Ta2Se3 [P21/m], +1.2% biaxial strain in the (100) plane by MACE-MPA-0 (machine-learned potential) → min. optical phonon freq. at Γ (imag. as negative) 60.59 cm⁻¹
Ga6Si5 [R-3c], at the lattice parameters of Al6Si5 by HSE (remark: without LO-TO splitting) → highest Γ-point phonon frequency 421 cm⁻¹
Ba2Zn2PSbF2 [P4mm] by TM → computed bandgap 0.0 eV
GeSi3 [R-3], -0.5% (0001) biaxial strain by GFN1-xTB (tight binding) → mean atomic volume 21 Å³ per atom
Zn4O3S [I-42m], at 4 GPa by r²SCAN → unit-cell edge length a 4.741 Å, unit cell dimension c 9.265 Å, ρ_calc 5.447 g/cm3, average nearest-neighbor distance ⟨d_NN⟩ 2.003 Å, shortest center-to-vertex distance in the S coordination polyhedron 2.250 Å, maximum distance from S to its first-shell neighbors 2.250 Å
RhAgCu4 [F-43m] by LAK → mean atomic volume 14 Å³ per atom
CuZnIn [F-43m] by LDA (remark: without LO-TO splitting) → highest Γ-point phonon frequency 197 cm⁻¹
CdSrICl3 [R3m] by r²SCAN → computed minimum vertical band gap 2.197 eV
CaMn3O6 [R3] by GGA-PBEsol (remark: without LO-TO splitting) → highest Γ-point phonon frequency 632 cm⁻¹
Al2GeO5 [Cmcm] by PET-MAD-S 1.6+D3(BJ) (machine-learned potential) → polycrystalline shear modulus in the Voigt-Reuss-Hill approximation 111.3 GPa, Young's modulus E in the Hill approximation 284.1 GPa, Hill-averaged Poisson ratio 0.276, longitudinal sound velocity v_l (polycrystalline) 9.067 km s⁻¹, transverse sound velocity v_t of the polycrystalline aggregate 5.041 km s⁻¹, Debye temperature (elastic) 781.4 K
MgZn3SeTe3 [R3m] by PET-MAD-S 1.6 (machine-learned potential) → B_0 47 GPa
K2CdBr4 [C2/m] by GGA-PBEsol → B_0 15 GPa